Calculated properties

* Zn3Zr3N (Fd-3m), for T = 300 K: DFT (r2SCAN) (remark: metallic, and in good metals electrons carry most of the heat; the lattice part leaves out scattering by electrons, so may be too high) electronic thermal conductivity by Wiedemann Franz at 300 K 5.9 W/(m K), lattice thermal conductivity 6.0 W/(m K), isotopically pure lattice thermal conductivity 6.5 W/(m K), lattice thermal conductivity in 100 nm grains 4.1 W/(m K), lattice thermal diffusivity 2.5 mm²/s, isochoric heat capacity 2.39 MJ/(m³ K), heat capacity weighted anharmonic linewidth percent of frequency 0.47
* hexagonal niobium diboride, for T = 300 K: DFT (r2SCAN) (remark: metallic, and in good metals electrons carry most of the heat; the lattice part leaves out scattering by electrons, so may be too high) electronic thermal conductivity by Wiedemann Franz at 300 K 74 W/(m K), lattice thermal conductivity 83 W/(m K), isotopically pure lattice thermal conductivity 88 W/(m K), lattice thermal conductivity in 100 nm grains 35 W/(m K), lattice thermal diffusivity 28 mm²/s, isochoric heat capacity 2.93 MJ/(m³ K), heat capacity weighted anharmonic linewidth percent of frequency 0.36; vs experimental value: thermal conductivity = 17 W/(m K) (ceramic, 298 K, pressed and sintered)